First-principles data

| crystal | case | theory | remark | result |
|---|---|---|---|---|
| two-atom system of uncharged Ni and Cs in free space | lowest electronic state found, unrestricted calculation | scalar-relativistic r²SCAN | - | net number of unpaired spins (1.3 Å apart) 1; net number of unpaired spins (1.4 Å apart) 1; net number of unpaired spins (1.5 Å apart) 1; net number of unpaired spins (1.6 Å apart) 1; net number of unpaired spins (1.8 Å apart) 1; net number of unpaired spins (2 Å apart) 1 |
| two-atom system of uncharged C and Kr in free space | lowest electronic state found, unrestricted calculation | scalar-relativistic Hartree-Fock | unlike r2SCAN's | net number of unpaired spins (0.125 Å apart) 4; net number of unpaired spins (0.15 Å apart) 4; net number of unpaired spins (0.2 Å apart) 4; net number of unpaired spins (0.25 Å apart) 4 |
| an isolated pair of neutral Be and S atoms | lowest electronic state found, spin-unrestricted | scalar-relativistic r²SCAN | - | net number of unpaired spins (0.7 Å apart) 0.00; net number of unpaired spins (0.8 Å apart) 0.00; net number of unpaired spins (0.9 Å apart) 0.00; net number of unpaired spins (1 Å apart) 0.00; net number of unpaired spins (1.1 Å apart) 0.00; net number of unpaired spins (1.2 Å apart) 0.00 |
| an isolated pair of neutral C and Mn atoms | lowest electronic state found, spin-unrestricted | scalar-relativistic Hartree-Fock | unlike r2SCAN's | net number of unpaired spins (0.8 Å apart) 3 |
| two-atom system of uncharged P and Xe in free space | lowest electronic state found, unrestricted calculation | scalar-relativistic r²SCAN | - | net number of unpaired spins (0.6 Å apart) 3; net number of unpaired spins (0.7 Å apart) 3; net number of unpaired spins (0.8 Å apart) 3; net number of unpaired spins (0.9 Å apart) 3; net number of unpaired spins (1 Å apart) 1; net number of unpaired spins (1.1 Å apart) 1 |
| two-atom system of uncharged Ag and Tl in free space | lowest electronic state found, unrestricted calculation | scalar-relativistic MP2 | unlike r2SCAN's | net number of unpaired spins (1.6 Å apart) 0.00 |
| two-atom system of uncharged Ni and Zn in free space | lowest electronic state found, unrestricted calculation | scalar-relativistic PBE0 | unlike r2SCAN's | net number of unpaired spins (0.8 Å apart) 4 |
| two-atom system of uncharged F and Kr in free space | lowest electronic state found, unrestricted calculation | scalar-relativistic r²SCAN | - | net number of unpaired spins (0.45 Å apart) 1; net number of unpaired spins (0.5 Å apart) 1; net number of unpaired spins (0.6 Å apart) 1; net number of unpaired spins (0.7 Å apart) 1; net number of unpaired spins (0.8 Å apart) 1; net number of unpaired spins (0.9 Å apart) 1 |
| isolated neutral Tl–Tl diatomic system | lowest electronic state found, unrestricted calculation | scalar-relativistic r²SCAN | - | net number of unpaired spins (0.45 Å apart) 0.00; net number of unpaired spins (0.5 Å apart) 0.00; net number of unpaired spins (0.7 Å apart) 0.00; net number of unpaired spins (0.8 Å apart) 0.00; net number of unpaired spins (0.9 Å apart) 0.00; net number of unpaired spins (1 Å apart) 0.00 |
| an isolated pair of neutral Nb and W atoms | lowest electronic state found, spin-unrestricted | scalar-relativistic r²SCAN | - | net number of unpaired spins (0.8 Å apart) 1; net number of unpaired spins (0.9 Å apart) 1; net number of unpaired spins (1 Å apart) 1; net number of unpaired spins (1.1 Å apart) 1; net number of unpaired spins (1.2 Å apart) 1; net number of unpaired spins (1.3 Å apart) 1 |
| two-atom system of uncharged Cl and Cs in free space | lowest electronic state found, unrestricted calculation | scalar-relativistic ωB97M-V | unlike r2SCAN's | net number of unpaired spins (1.3 Å apart) 0.00 |
| two-atom system of uncharged V and Ba in free space | lowest electronic state found, unrestricted calculation | scalar-relativistic CCSD(T) | unlike r2SCAN's | net number of unpaired spins (1.8 Å apart) 1 |